Simulation summary

crystal	symmetry	system	method	remark	result
atomic H adsorbed on Ru(0001) precovered with 1.9 chd per nm²	-	1.59 nm² cell, chd: 1,3-cyclohexadiene	RPBE//rev-vdW-DF2	the same calculation in rev-vdW-DF2 missed its lab check on clean surfaces; the clean surface's cell may differ in width	change in adsorption energy from the clean surface (positive if weaker) -0.04 eV
HfCl3(CO)⁺ formation from gas-phase HfCl4(CO) (e⁻ + HfCl4(CO) → HfCl3(CO)⁺ + Cl + 2e⁻)	-	-	r2SCAN-D4//ωB97X-D3(BJ)	not checked against measurements	thermochemical threshold energy at 0 K 11.84 eV
Cu3Al	Pmmn	Al-rich by 0.2 at.%, lattice parameter a smaller than b	r2SCAN + dilute-defect thermodynamics	this method missed its lab check on diffusion in compounds; a lower path may exist	effective activation energy at 300 °C of diffusion by the Al antisite-vacancy pair, formation plus migration (along b) 1.74 eV; effective activation energy at 300 °C of diffusion by the divacancy, formation plus migration (along b) 3.53 eV
Si(111) with one H on every top Si atom after H→Br exchange of 7.8 per nm²	-	1.15 nm² supercell	r2SCAN+rVV10	-	mean Bader charge (added Br bonded to 1 Si) -0.67 e; mean Br-Si bond length (added Br bonded to 1 Si) 2.226 Å
4H-SiC	P63mc	Al on Si's site, on the hexagonal site of Si, net spin 1 μB at charge 0 and 0 μB at charge -1	HISS	the carrier changes its orbital on the way; from an extrapolated curve; such barriers missed their lab check, and real ones can be far lower	classical capture barrier from the configuration-coordinate curves (hole capture at charge -1) 0.01 eV
uncovered (111) face of CoSi2 with a terminal silicon–cobalt–silicon trilayer	-	C atom (bonded to O and Mo; one of 5 alike) of intact adsorbed Mo(CO)6, areal coverage of 0.91 per square nanometer	PBEsol ΔSCF on r2SCAN+rVV10 geometries	not checked against measurements; at best metastable, as a reacted form is lower	core-level C 1s binding-energy shift (relative to C bonded to O and Mo in gaseous hexacarbonylmolybdenum, after adding the adsorbate-free surface's work function) -2.01 eV
β-Si3N4(0001) with NH2 and NH coverages of 6.0 and 6.0 nm⁻²	-	band of the Si-C stretch of CH2 bonded to C and Si (mixed with the skeletal bend at Si bonded to C, two Cl and N; 2 modes per cell) at the reacting site after the step N-H* + Si(nPr)Cl3 → N-Si(nPr)Cl2* + HCl, 1.5 nm² surface cell	rev-vdW-DF2	not checked against measurements; the product may have lower forms	infrared intensity (per cell, field normal to the surface) 5.7 km/mol
amorphous In-Ga-Zn oxide (In:Ga:Zn = 1:2:1)	-	O atom (bonded to 3 Ga; 3.09 Å from the defect) at interstitial H (charge -1; as a hydroxyl; nearest metals Zn at 2.4 Å, Ga at 2.5 Å, Zn at 2.6 Å, Ga at 2.7 Å and Zn at 2.7 Å)	r²SCAN	not checked against measurements; a learned potential made the glass; it may ionize in a larger cell; metals trap two of the electrons, and in HSE06 such forms are almost never as stable as charge +1; without the cell's charged background, about 0.2 eV higher per unit of positive charge; with the core hole its sign may differ	initial-state O 1s binding-energy shift (relative to its element's mean in the defect-free film) -0.09 eV; initial-state O 1s binding-energy shift (relative to the same atom without the defect) -0.28 eV
clean TiN(100) vs. a-SiO2 with 4.1 OH/nm²	-	initial uptake of (2,4-dimethylpentadienyl)(ethylcyclopentadienyl)ruthenium after the inhibitor (dimethylamino)trimethylsilane (100 Pa; a layer with a one-molecule gap in each cell wherever it stays), partial pressure of the precursor: 10 Pa	transition-state theory on optB88-vdW//r2SCAN+rVV10 (no better than guessing on published processes)	r2SCAN+rVV10 missed its lab check on sticking probabilities; first steps on ideal surfaces, not a film's selectivity; one patch of a glass that a learned potential made; the slab has a lower form; this approach missed its lab check on selectivity; uptake on SiO2 is rough; uptake on TiN(100) may be too high	log10 of the uptake rate on TiN(100) over that on SiO2 (150 °C) 9.8
rutile SnO2	-	vanadium replacing Sn	r2SCAN with HSE06 band edges	such peaks were too low in GaN; this method missed its lab check on levels	emission peak if radiative (hole capture at charge 0) 0.99 eV
Si0.5Ge0.5(100)-(2×1), with one Cl on each dimer atom	-	etch step Cl2(g) → 2 Cl (together on the site's own Si), with the surface's Ge-Si (the named bond) and Si-Cl parted (the first reaction of Cl2 near the Si-Ge back bond of (*Ge)(*Si)SiCl2; once the site has reacted with 1 Cl2), 1.22 nm² cell	rev-vdW-DF2//r2SCAN+rVV10	not checked against measurements; includes the strain of a crowded layer; one random arrangement of the alloy	adsorption energy before reaction (negative if bound) -0.19 eV; reaction energy (from the separated reactants to the product) -1.90 eV
two-atom system of uncharged Mg and Kr in free space	-	zero of energy at infinitely separated atoms, lowest electronic state obtained	scalar-relativistic CCSD(T)	not checked against measurements	interaction energy (1.8 Å apart) 5.777 eV; interaction energy (2 Å apart) 3.143 eV; interaction energy (2.2 Å apart) 1.830 eV; interaction energy (2.4 Å apart) 1.132 eV; interaction energy (2.6 Å apart) 0.726 eV; interaction energy (2.8 Å apart) 0.470 eV
the reaction Rh(acac)3(g) + 3/2 H2(g) → Rh(s) + 3 CH3CCH(g) + 3 CH2CO(g) + 3 H2O(g)	-	acac: acetylacetonate	r2SCAN+rVV10//rev-vdW-DF2	this method missed its lab check, putting depositions too far uphill	electronic reaction energy 10.16 eV; reaction free energy with each gas at 1 bar (200 °C) 4.06 eV; reaction free energy with each gas at 1 bar (300 °C) 2.89 eV; reaction free energy with each gas at 1 bar (400 °C) 1.73 eV
the gas-phase ion-pair formation e⁻ + FSO3H → HOSFO⁺ + O⁻ + e⁻	-	parent molecule: fluorosulfonic acid	B2GP-PLYP-D3(BJ)//ωB97X-D3(BJ)	not checked against measurements	thermochemical threshold energy at 0 K 14.07 eV
(001)-oriented TiO2/SiO2 superlattice in the rutile structure	-	alternating 2 and 1 cation layers, zero stress, space group P21/c, ideal rutile axes with a ≤ b	PBEsol on r2SCAN+rVV10 geometries	not checked against measurements	mean Born effective charge of O along a -2.68 e; mean Born effective charge of O along b -2.69 e; mean Born effective charge of O along c -3.13 e
gas-phase dissociation Cu(acac)(NH3) → Cu(NH3) + acac	-	acac: acetylacetonato	r2SCAN-D4//ωB97X-D3(BJ)	not checked against measurements	bond dissociation energy at 0 K 4.07 eV
rutile TiO2	-	Fe replacing Ti, charge 0, spin 2, about D2h symmetry, nucleus: O with 3 Ti at 1.95 to 1.96 Å, 4.54 Å from the atom with the most spin, mean of 2 alike	HSE06	-	isotropic ¹⁷O hyperfine coupling a -0.41 MHz; axial ¹⁷O hyperfine coupling b (A∥ = a + 2b) -0.22 MHz; quadrupole coupling eQVzz/h of ¹⁷O 1.60 MHz; field-gradient asymmetry η 0.70; net spin on the atom (in its Voronoi cell) 0.003 electrons; net p spin on the atom (in its PAW sphere) 0.001 electrons
C54-TiSi2(111) surface step SiH4(a) → SiH3(a) + H(a) (Si-terminated, 4.4 CH3CH(CH3)O/nm² preadsorbed)	-	supercell area of 1.36 nm²	harmonic transition-state theory on optB88-vdW//rev-vdW-DF2	the same calculation in rev-vdW-DF2 missed its lab check on clean surfaces' barriers; the layer has a lower arrangement that the search missed; the surface itself rearranges; counts from the reactant's rearranged layer; the top may be too high, as its layer is in a higher form than the reactant's; the search may have missed a lower arrangement of the layer	log10 of the reaction probability per collision from the gas (300 °C, if the layer doesn't block it) -9.0
diamond (C)	-	F at a substitutional site, total spin moment of 2 μB in the -1 charge state and 1 μB in the -2 charge state	DD-r2SCAN	such barriers missed their lab check, and real ones can be far lower	Marcus capture barrier (electron capture at charge -1) 0.04 eV
individual Sn atom on a free-standing 1H-WSe2 monolayer in which O occupies one Se site of the upper Se plane	-	-	rev-vdW-DF2 on r2SCAN+rVV10 geometries	the same calculation in r2SCAN+rVV10 missed its lab check	binding energy (at its deepest site, against the free atom, positive if bound) 1.16 eV; energy relative to the free atom (at the transition state for passing through) 3.85 eV; energy relative to an adatom on the pristine sheet (at its deepest site) -0.18 eV; energy relative to an adatom on the pristine sheet (at the transition state for passing through) 4.82 eV
La3MgBi5	P6_3/mcm	r2SCAN-relaxed structure	r2SCAN + spin-orbit coupling + Boltzmann transport with a constant mean free path	the same calculation in r2SCAN missed its lab check; without dispersion, so weakly bound layers or chains may lie too far apart; a component's sign depends on the scattering that is assumed	ordinary weak-field Hall coefficient at 295 K (negative if electron-like) (field along a) -2.01 ×10⁻¹⁰ m³/C; ordinary weak-field Hall coefficient at 295 K (negative if electron-like) (field along c) 7.26 ×10⁻¹⁰ m³/C; ordinary weak-field Hall coefficient at 295 K (negative if electron-like) (averaged over directions) 1.08 ×10⁻¹⁰ m³/C
amorphous InGaZnO4 of low density (5.53 g/cm³)	-	O atom (bonded to 2 Ga and 1 Zn; 3.34 Å from the defect) at an O vacancy (charge +2; the missing O was bonded to 1 In, 2 Ga and 1 Zn; nearest metals In at 2.4 Å, Ga at 2.5 Å, Zn at 2.5 Å, Ga at 2.7 Å and Ga at 3.3 Å)	LAK on r2SCAN geometries	such values missed their lab check; a learned potential made the glass	quadrupole coupling C_Q of ¹⁷O 5.05 MHz
amorphous Al2O3 with 7.2 F per nm²	-	surface Al atom (bonded to F and 4 O, and to N of the adsorbate; 1.6 Å below the adsorbate-free surface's top heavy atom) beside intact adsorbed trisilylamine, coverage 0.90 per nm²	r2SCAN ΔSCF on r2SCAN+rVV10 geometries	its lab check passed, but had no case like this; one small patch, and a learned potential made the glass; the surface is metastable, as it has a lower form; its calibration, in a metal, may not carry over	core-level Al 2p3/2 binding energy (from the vacuum level of the adsorbate-free surface, calibrated to one measured line) 81.76 eV
amorphous In-Ga-Zn oxide (In:Ga:Zn = 1:3:6)	-	O atom (bonded to 1 In and 2 Zn; to 1 In and 3 Zn without the defect; 3.11 Å from the defect) at interstitial H (charge -1; as a hydroxyl; nearest metals Zn at 2.4 Å, Zn at 2.7 Å, In at 2.7 Å, In at 2.7 Å and In at 2.8 Å)	r²SCAN	not checked against measurements; a learned potential made the glass; metals trap two of the electrons, and in HSE06 such forms are almost never as stable as charge +1; includes a lasting rearrangement of the glass; without the cell's charged background, about 0.2 eV higher per unit of positive charge; with the core hole its sign may differ	initial-state O 1s binding-energy shift (relative to its element's mean in the defect-free film) -0.88 eV; initial-state O 1s binding-energy shift (relative to the same atom without the defect) -0.49 eV